Calculated properties

- bismuth niobate (space group I41/a, #88), (1 0 1) facet, 9.6 Å thick layer: HSE06 electron affinity (EA) 2.33 eV
- SrCa5Se6 (space group C2/m, #12), (0 1 0) facet, 12.6 Å thick layer: GGA-PBEsol electron affinity (EA) 2.78 eV